Compound; Symmetry; System; Method; Remark; CQ(¹¹⁵In) [MHz]
bixbyite diindium trioxide; Ia-3; (Zn_{In} + N_{O}) complex, charge -1, spin 1/2, on the In site with 6 O at a mean 2.19 Å, about C1 symmetry, nucleus: In with 1 N at 2.16 Å and 5 O at 2.18 to 2.24 Å, 2.16 Å from the atom with the most spin; DD-PBE0 on HSE06 geometries; the sign means little, as η is near 1; -180